| formula | symmetry | system | functional | remark | result |
|---|---|---|---|---|---|
| GeSb₂Te₄ | R3m | holes | r2SCAN + spin-orbit coupling | The undoped crystal's own electrons and holes change the coefficient by 10 μV/K or more up to 10¹⁹ per cm³ at 300 K, up to 10²⁰ at 600 K and up to 10²⁰ at 900 K, and the second set's often at heavier doping and lower temperature too. Those values hang on the overlap, and on giving electrons and holes the same relaxation time. r2SCAN can close a real gap. HSE06 gives these bands no gap | Seebeck coefficient at 600 K (doping 1e+18 per cm³) 26 μV/K; Seebeck coefficient at 600 K (doping 1e+19 per cm³) 37 μV/K; Seebeck coefficient at 600 K (doping 1e+20 per cm³) 87 μV/K; Seebeck coefficient at 600 K (doping 1e+21 per cm³) 39 μV/K |
| magnesium zinc molybdenum nitride (MgZn₂MoN₄) | I4̄2m | - | r²SCAN | - | strongest infrared line 694 cm-1; strongest infrared line's intensity 3830 km/mol; total infrared intensity 9183 km/mol; highest polar longitudinal frequency 826 cm-1 |
| Zn₂As₂O₇ | C2/c | at T = 300 K | r²SCAN | - | cubic forces at classical thermal displacements percent of harmonic 16; four phonon percent of heat carrying phonons scattering 23; tunnelling percent of conductivity 22 |
| Ga2Se2S | Cc | holes | r2SCAN + spin-orbit coupling | - | Seebeck coefficient at 300 K (doping 1e+18 per cm³) 546 μV/K; Seebeck coefficient at 300 K (doping 1e+19 per cm³) 350 μV/K; Seebeck coefficient at 300 K (doping 1e+20 per cm³) 172 μV/K; Seebeck coefficient at 300 K (doping 1e+21 per cm³) 61 μV/K |